Calculations on a Cl atom (in Cl3Zr; bonded to Zr; one of 3 alike) of reacted ZrCl4 (split into Cl3HOZr (with OH from the slab, on O) and Cl (on Ge)) on OH/H-terminated Ge(100)-(2×1) (one of each per dimer, all OH on the same side of the dimer row) (surface concentration Γ = 0.78 nm⁻²) with r2SCAN+rVV10 (remark: other products may be lower) yield a r(Cl-Zr) of 2.38 Å and a vertical offset Δz from the highest non-H atom of the pre-adsorption surface of 2.9 Å. With r2SCAN+rVV10, we obtain for a Cl atom (bonded to Zr) of intact adsorbed ZrCl4 on surface-hydroxylated anatase TiO2(001) (4.7 OH_t/nm²) (surface concentration Γ = 0.78 nm⁻²) (remark: the real surface's full reconstruction is left out) a r(Cl-Zr) of 2.40 Å and a vertical offset Δz from the highest non-H atom of the pre-adsorption surface of 2.8 Å. With r2SCAN+rVV10, we obtain for a Cl atom (in Cl3Zr; bonded to Zr; one of 3 alike) of reacted ZrCl4 (split into Cl3Zr (on O) and Cl (with no bond to the surface)) on OH-terminated Si(111) (one OH per surface Si atom) (surface concentration Γ = 0.87 nm⁻²) (remark: an idealized termination; other products may be lower) a r(Cl-Zr) of 2.34 Å and a vertical offset Δz from the highest non-H atom of the pre-adsorption surface of 2.6 Å.